First-principles data

formula	case	theory	remark	result
the reaction SiH3Cl* → SiH2Cl* + H* on Ni/Si-terminated NiSi(111) precovered with 1.7 CH2CHCH2 per nm²	1.16 nm² cell	harmonic transition-state theory on rev-vdW-DF2	this method missed its lab check on clean surfaces' barriers; the barrier may be too low, as DFT didn't follow the whole path	log10 of the forward rate constant in s⁻¹ (200 °C) 13.0; log10 of the forward rate constant in s⁻¹ (300 °C) 13.1; log10 of the forward rate constant in s⁻¹ (400 °C) 13.1; log10 of the backward rate constant in s⁻¹ (300 °C, per site at unit coverages) 3.3; log10 of the reaction probability per collision from the gas (300 °C, if the layer doesn't block it) 0.0
hydroxylated monoclinic HfO2(-111), with 2.3 terminal OH and 2.3 bridging OH per nm²	Ta atom (in C12H29N3Ta; bonded to 3 N, and to 2 O of the surface) of the adsorbed product of the step O-H* + Ta(NtBu)(NEt2)3 → O-Ta(NtBu)(NEt2)2* + HNEt2, coverage 0.76 per nm²	HSE06 ΔSCF on r²SCAN+rVV10 geometries	not checked against measurements; the product may have lower forms; less sure for a transition metal in a compound	core-level Ta 4f7/2 binding-energy shift (relative to Ta bonded to 4 N in gaseous Ta(NtBu)(NEt2)3) 1.29 eV
free-standing (01-11) film of 6 cation layers cut from hexagonal (P-3m1) La2O3	planes indexed in a 3.9 × 3.9 × 6.1 Å lattice, (2×1) surface mesh, loading of 3 NH3/55 Å² on each face	r²SCAN+rVV10	not checked against measurements	spacing between cation layers 1 and 2 (counted from the surface, mean of both faces) 2.945 Å; spacing between cation layers 2 and 3 (counted from the surface, mean of both faces) 3.018 Å; spacing between cation layers 3 and 4 (counted from the surface, mean of both faces) 2.952 Å
an O vacancy with added 2 H near the interface of Al2O3 on GaN(0001)	1.1 Å into the amorphous Al2O3 from interface 1, the Ga face, (0001), of GaN against Al2O3	DFT-r2SCAN	one site in one model; this method missed its lab check	Ga-H bond length (charge state +2) 1.637 Å; harmonic Ga-H stretch wavenumber (charge state +2) 1592 cm-1; anharmonic Ga-H stretch wavenumber (charge state +2) 1541 cm-1; harmonic Ga-D stretch wavenumber (charge state +2) 1134 cm-1; anharmonic Ga-D stretch wavenumber (charge state +2) 1108 cm-1